Computed values

- monoclinic RbSb$_{3}$Se$_{5}$ [P2$_{1}$/c]: r2SCAN+rVV10 electrons per atom (filled shells, Rb 4p) 6.0, band centre from the valence band top (filled shells, Rb 4p) -10.73 eV, electrons per atom (filled shells, Sb 5s) 1.8, band centre from the valence band top (filled shells, Sb 5s) -8.51 eV, electrons per atom (filled shells, Sb 5p) 2.6, electrons per atom (filled shells, Se 4p) 4.5
- La3Pt4Ga2 [C2/m]: DFT (r2SCAN) electrons per atom (filled shells, La 5d) 2.1, band centre from the Fermi level (filled shells, La 5d) -2.84 eV, electrons per atom (filled shells, La 4f) 0.2, band centre from the Fermi level (filled shells, La 4f) -2.28 eV, electrons per atom (filled shells, Pt 5d) 9.0, band centre from the Fermi level (filled shells, Pt 5d) -3.31 eV
- tetragonal Ta$_{2}$Rh$_{2}$InSb [I$\bar{4}$2d]: DFT (r2SCAN) electrons per atom (filled shells, In 5p) 2.5, band centre from the valence band top (filled shells, In 5p) -2.29 eV, electrons per atom (filled shells, Sb 5s) 1.5, band centre from the valence band top (filled shells, Sb 5s) -10.37 eV, electrons per atom (filled shells, Sb 5p) 3.5, band centre from the valence band top (filled shells, Sb 5p) -3.84 eV
- orthorhombic zinc titanium nitride [Pna2$_{1}$]: DFT (r2SCAN) electrons per atom (filled shells, Zn 3d) 9.9, band centre from the valence band top (filled shells, Zn 3d) -5.28 eV, electrons per atom (filled shells, Ti 3d) 2.2, band centre from the valence band top (filled shells, Ti 3d) -2.34 eV, electrons per atom (filled shells, N 2p) 4.4, band centre from the valence band top (filled shells, N 2p) -2.21 eV
- DyOF [R-3m]: DFT (r2SCAN) electrons per atom (filled shells, Dy 5d) 1.1, band centre from the valence band top (filled shells, Dy 5d) -2.55 eV, electrons per atom (filled shells, O 2p) 4.9, band centre from the valence band top (filled shells, O 2p) -1.16 eV, electrons per atom (filled shells, F 2p) 5.6, band centre from the valence band top (filled shells, F 2p) -3.99 eV
- tetragonal Cs$_{3}$In$_{2}$Br$_{7}$ [I4/mmm]: r2SCAN+rVV10 electrons per atom (filled shells, Cs 5p) 6.0, band centre from the Fermi level (filled shells, Cs 5p) -9.16 eV, electrons per atom (filled shells, In 5s) 1.4, band centre from the Fermi level (filled shells, In 5s) -4.78 eV, electrons per atom (filled shells, In 5p) 1.4, electrons per atom (filled shells, Br 4p) 5.5
- tetragonal BaSrCaAg [P4mm]: DFT (r2SCAN) electrons per atom (filled shells, Ba 5p) 6.0, band centre from the Fermi level (filled shells, Ba 5p) -14.46 eV, electrons per atom (filled shells, Ag 4d) 9.9, band centre from the Fermi level (filled shells, Ag 4d) -4.86 eV
- triclinic Ti$_{5}$VS$_{10}$ [P$\bar{1}$]: DFT (r2SCAN) electrons per atom (filled shells, Ti 3d) 2.7, band centre from the Fermi level (filled shells, Ti 3d) -3.43 eV, electrons per atom (filled shells, V 3d) 3.8, band centre from the Fermi level (filled shells, V 3d) -1.93 eV, electrons per atom (filled shells, S 3p) 4.6, band centre from the Fermi level (filled shells, S 3p) -3.71 eV